Simulation summary

ZrSiCSn in P3m1, trigonal by MACE-MPA-0 (machine-learned potential) -> V/N 19.0 A^3/atom
Ge4SnSSe4 in R3m, rhombohedral, +0.75% strain applied along the [1-100] axis by hybrid DFT (HSE06) -> V/N 23.8 A^3/atom
GaGePb in R-3m, rhombohedral by hybrid DFT (HSE06) -> V/N 28.1 A^3/atom
MgNbVO2F8 in Cm by HSE06+D3(BJ) -> V/N 14.8 A^3/atom
MgCd2Hg2Se5 in Imm2, orthorhombic by DFT (PBEsol) -> V/N 28.0 A^3/atom
Ca2AlGa3Te8 in Pm, monoclinic by DFT (r2SCAN) -> V/N 32.0 A^3/atom
Li6S2Se in I4/mmm, tetragonal by DFT (PBEsol) -> V/N 16.2 A^3/atom
MgCdTe2 in Cm, monoclinic by DFT-LDA -> V/N 33.3 A^3/atom
Li2HfP2 in P-3m1, trigonal by hybrid DFT (HSE06) -> V/N 16.7 A^3/atom
SnZrI4Cl2 in P-1, triclinic by PET-OMAD-S (machine-learned potential) -> V/N 35.6 A^3/atom
TiPdAu in I4mm, tetragonal, -0.5% biaxial strain parallel to (110) by MS0 -> V/N 15.6 A^3/atom
HgAs2 in Fmmm, orthorhombic by PET-OMat-S (machine-learned potential) -> V/N 26.8 A^3/atom